Computed values

Boltzmann equation in r²SCAN+D4 run on HfTiCl4 (Pmmn), temperature: 300 finished: directionally averaged lattice thermal conductivity κL at 300 K from the r2SCAN phonon BTE = 16.80 W/(m·K), 300 K lattice thermal conductivity (LTC) in the lowest-κ direction from r2SCAN Boltzmann transport calculations = 1.08 W/(m·K), coherence fraction κC/(κP + κC) at 300 K from r2SCAN BTE calculations = 0.0 %
HSE06 run on HgSCN (C2/m, #12) finished: calculated minimum direct band gap = 3.49 eV
isotropic Eliashberg theory in PBEsol run on NaCl-type scandium(II) oxide finished: isotropic Eliashberg Tc = 17.1 K
a calculation of effective masses (r²SCAN on HSE06's structure, without spin-orbit coupling) run on Sn₆HfBa₇O₂₁ (R-3m, #166) finished: hole effective mass in the lightest direction = 2.08 m0, maximum eigenvalue of the hole effective-mass tensor = 2.34 m0, energy separation between the highest and second-highest valence bands at the VBM k-point = 0.00 eV, minimum interband spacing to the next-higher band over near-edge electron states = 1.13 eV, minimum energy spacing between the highest and second-highest valence bands near the band edge = 0.00 eV, splitting between the spin-up and spin-down conduction band minima = 0.00 eV
LDA run on Zn₂PdNb (Fm-3m, #225) finished: net magnetization = 0.00 Bohr magnetons per atom
PBEsol run on Mo₂NH (I4₁/amd, #141) finished: cell volume per atom = 9.2 Å³/atom
r2SCAN run on ZnBe(CN2)2 (C222) finished: formation energy = -0.35 eV/atom
an independent-particle absorption spectrum (r²SCAN+rVV10, shifted to HSE06's gap) run on Hg2As3Br (C2/c) (remark: by direct transitions alone, 0.39 eV above the indirect gap) finished: E(α = 1 μm⁻¹) = 1.85 eV
PBEsol run on In₃Li₂ (P4/mmm, #123) finished: formation energy = -0.25 eV/atom
r²SCAN+rVV10 run on sulfur(VI) oxide (P2₁/c, #14) finished: formation energy = -1.16 eV/atom; vs experimental value: formation enthalpy = -105.2 kcal/mol, or -1.14 eV/atom (β)
r2SCAN run on BiSiO₂N (P4mm, #99) finished: cell volume per atom = 11.4 Å³/atom
a learned potential, harmonic, on a structure that the potential relaxed and DFT didn't run on potarite (HgPd) finished: lowest zone-center optical phonon frequency (MLIP, imaginary shown as negative) = 135 cm⁻¹, highest zone-centre mode wavenumber from an ML force field neglecting LO/TO splitting = 172 cm⁻¹, lowest phonon frequency at cell-doubling wavevectors from a machine-learning potential (negative if imaginary) = 46 cm⁻¹, largest imaginary phonon frequency from a machine-learning potential (given as negative, 0 if none) = 0 cm⁻¹, upper limit of the phonon spectrum predicted by an ML potential = 178 cm⁻¹, mean phonon frequency ⟨ω⟩ (MLIP) = 110 cm⁻¹